Calculated properties

rev-vdW-DF2 predicts that TiBr2* on Si-terminated TiSi2(021) (C49 phase, cell with a < c < b) has a closest Ti(ads)–Si(surf) contact of 2.49 Å, a nearest-neighbour distance from adsorbate Ti to surface Ti of 3.06 Å, a closest Br(ads)–Ti(surf) contact of 2.89 Å and a maximum Ti–Br bond distance in the adsorbate of 2.57 Å.